Crystal, Space group, Case, Functional, Remark, E_surf [J/m2]
cubic HfS2, Fd-3m, "(001) slab, 7.7-Å-thick slab", LDA, doubtful: it includes the strain energy of another functional's geometry, 0.69
MgCdSe2, Cm, "(010) surface, 6.4 Å film", PBEsol, -, 0.45
Mg3Au2Ag2, R-3m, "(0001) surface, 6.7 Å film", r2SCAN, -, 0.96
tetragonal CuBi2O4, I4/mmm, "(100) slab, 9.8-Å-thick slab", HSE06, doubtful: it includes the strain energy of another functional's geometry, 0.60
tetragonal MgBa5, P4/mmm, "(110) slab, 12.3-Å-thick slab", HSE06, doubtful: it includes the strain energy of another functional's geometry, 0.31
orthorhombic AgSbS2, Pnma, "(100) slab, 6.2-Å-thick slab", PBEsol, -, 0.37
rhombohedral Ga4Ir2Sc, R-3m, "(0001) slab, 20.7-Å-thick slab", r2SCAN+D3(BJ)+SOC, -, 1.79
tetragonal In2AgAsSe2, I-4m2, "(100) slab, 4.3-Å-thick slab", PET-OMAD-S (machine-learned potential), -, 0.36
monoclinic YbH2O2Cl, P21/m, "(010) slab, 7.0-Å-thick slab", rev-vdW-DF2, doubtful: it includes the strain energy of another functional's geometry, 0.71
rhombohedral Cu2AgNi, R3m, "(11-20) slab, 5.3-Å-thick slab", HSE06, doubtful: it includes the strain energy of another functional's geometry, 1.13
InAl4P2As3, Cm, "(010) surface, 6.0 Å film", HSE06, -, 0.86
tetragonal Cr3W2V, P4/mmm, "(101) slab, 11.2-Å-thick slab", MACE-MPA-0 (machine-learned potential), -, 3.58